Calculated properties

* KNaB$_2$O$_4$ [C2, #5]: r2SCAN electronic part of the relative permittivity (ε$_{el}$) 2.34, wavenumber of the softest optical phonon 57 cm-1, highest Γ-point phonon frequency including LO–TO splitting 1565 cm-1, polar coupling factor 1/ε(∞) − 1/ε(0) 0.297
* cubic CdO$_2$ [Pa$\bar{3}$, #205]: r2SCAN shear modulus of elasticity 39 GPa, elastic modulus 107 GPa
* CuZnTlP$_4$ [F222, #22]: r²SCAN+rVV10 ρ 5.77 g/cm3, cohesive energy 3.30 eV per atom, electronic density of states at the Fermi level N(E$_F$) 0.136 per eV per atom
* YRu$_4$P$_{12}$ [Im$\bar{3}$, #204]: r2SCAN net spin moment 0.0 μB per atom
* LaBN2 [P21]: r²SCAN, of the electrons alone, at long wavelengths refractive index (RI) 2.512, birefringence Δn 0.161
* Cu$_2$MnSi [I4/mmm, #139]: r2SCAN E$_{form}$ -0.1 eV per atom
* ZrO$_2$ [Pnma, #62]: DD-r²SCANH with spin-orbit coupling bandgap difference (lowest direct − fundamental, DD-r2SCANH) 0.08 eV
* Sr$_2$CaPd$_2$ [R$\bar{3}$, #148]: r2SCAN E$_{form}$ -0.6 eV per atom
* AgSb$_5$S$_8$ [P$\bar{1}$, #2]: r²SCAN+rVV10 E$_{form}$ -0.3 eV per atom
* Tl2ZnAlTe5 [Imm2]: r²SCAN+rVV10 photon-energy span of the hyperbolic band 1.23 eV, chroma C* 12, CIE 1976 lightness (L*) 56, CIELAB red–green component -1, CIE 1976 colour parameter b* -12, plasma energy (minimum over polarisation directions) 0.03 eV
* BaSi2B2O8 [Pnma]: r2SCAN (remark: without LO-TO splitting) top zone-centre optical mode 1164 cm-1
* BaHCl [P4/nmm]: PBEsol ρ 4.33 g/cm3 [lab value: density 4.08 g/cm³ (PbClF type, 298 K)]
* La$_3$AlB [Pm$\bar{3}$m, #221]: r2SCAN atomic volume 30 Å³/atom
* NaVSb$_2$ [P$\bar{6}$m2, #187]: the learned potential PET-OMATPES, at its own relaxed structure and not DFT's mean atomic volume of the MLFF-optimized structure 24.02 Å³/atom, MLIP formation energy (MLIP-relaxed structures) -0.293 eV per atom, machine-learned force field energy above the hull of competing phases at MLFF-optimised geometries 41 meV atom⁻¹
* ReAg3P2 [P-6m2]: PBEsol ρ 9.61 g/cm3, electronic density of states at the Fermi level N(E$_F$) 0.38 per eV per atom
* Rb$_2$NaAs [P6$_3$/mmc, #194]: r²SCAN+rVV10 computed Kane energy parameter of the lowest vertical band-to-band transition 0.00 eV, computed absorption onset offset E$_{onset}$ − E$_g$ 0.28 eV
* CaCdIn6 [Fm-3m], wavelength: 633, thickness: 10: PBEsol plasma energy (minimum over polarisation directions) 7.50 eV, reflectivity R(λ = 633 nm) 88 %, −Re(ε)/Im(ε) at a wavelength of 633 nm 2.51, CIE 1976 lightness (L*) 95, CIELAB red–green component -1, CIE 1976 colour parameter b* 4
* CsCN [Pmmn, #59]: HSE06 computed smallest direct band-gap energy E$_g$,dir 6.78 eV
* Cs$_8$Ta$_7$SbF$_{48}$ [R$\bar{3}$, #148]: r2SCAN (remark: without LO-TO splitting) top zone-centre optical mode 684 cm-1
* NaV$_2$S$_4$ [C2/m, #12]: PBEsol (remark: the magnetic order is undecided) net spin moment 0.0 μB per atom
* BaCdC$_4$ [Fmmm, #69], wavelength: 450, thickness: 10: PBEsol, from the optical spectrum ω$_p$,intra 3.34 eV
* Cs$_2$CaSnO$_4$ [P2$_1$/m, #11]: DD-r²SCANH with spin-orbit coupling computed band-gap energy 6.0 eV
* Sb$_3$AsO$_6$ [P$\bar{1}$, #2]: r²SCAN+rVV10 pressure coefficient of the mean refractive index 45.03 10⁻³ per GPa, largest stress-optical coefficient 22.63 per TPa, maximum acousto-optic figure of merit M$_2$ for longitudinal waves 83.3 10⁻¹⁵ s³/kg, maximum n⁷p²/(ρv) for Brillouin scattering 1209.4 10⁻⁹ m² s/kg
* SrNiCuGe [R3m, #160], wavelength: 633, thickness: 10: PBEsol, for the best-conducting or the mean polarisation lowest plasmon energy (best-conducting or mean polarization) 12.18 eV
* PbPt(CN)4 [P2/c, #13]: r²SCAN, of the electrons alone birefringence Δn 0.134, refractive index (RI) 1.991
* AsTeI [Pnma, #62]: r²SCAN+D4 E$_{form}$ -0.1 eV per atom
* Hf2InC MAX phase [P63/mmc]: linear response in PBEsol λ$_{ep}$ 0.16
* Cs6KAgO2 [P-6m2]: HSE06 computed band-gap energy 0.5 eV
* TaBO$_4$ [I4$_1$/a, #88]: r2SCAN ρ 8.71 g/cm3, energy relative to competing phases 208 meV atom⁻¹, cohesive energy 6.97 eV per atom [lab value: TaBO4 (behierite, I41/amd): density 7.86 g/cm³]
* MgPdZn [P4/nmm, #129], wavelength: 800, thickness: 10: PBEsol, from the optical spectrum ω$_p$,intra 6.63 eV
* Y$_2$O$_2$(O$_2$) [C2/m, #12]: r²SCAN+rVV10 E$_{form}$ -3.3 eV per atom
* CaCuSb [P6$_3$/mmc, #194]: r²SCAN+rVV10 mean absorption cross section per unit volume of a small sphere in water at wavelengths from 400 to 700 nm 12.6 μm² per μm³